LAK on r2SCAN geometries gives an O atom (bonded to 1 In, 1 Ga and 2 Zn; 3.71 Å from the defect) at an O vacancy holding one H (charge +1; as H on metal; the missing O was bonded to 1 Ga and 2 Zn; nearest metals Ga at 1.7 Å, Zn at 1.8 Å, Zn at 2.4 Å, Zn at 3.3 Å and Zn at 3.4 Å) in amorphous InGaZnO4 of low density (5.53 g/cm³) (remark: such values missed their lab check; a learned potential made the glass) a ¹⁷O C_Q of -2.39 MHz.